DFT results

At the BEEF-vdW against the same mixture level, Mo6NdTe8 (space group R-3) (compare: mixture) shows a BEEF-vdW decomposition energy ΔE_d (compound minus competing-phase mixture) of 59 meV/atom.
According to BEEF-vdW against the same mixture relaxed again, MAX-phase AlCHf2 (compare: mixture) has a BEEF-vdW decomposition energy ΔE_d (compound minus competing-phase mixture) of 15 meV/atom.